Mg substituting for Al at the Σ3 (112)[1-10] symmetric tilt grain boundary in CsCl-type NiAl, substituting on the most open Al site, one solute atom per 0.80 nm²
functional: r2SCAN
remark: not checked against measurements
segregation energy from a substitutional site in bulk NiAl (negative if bound): -0.08 eV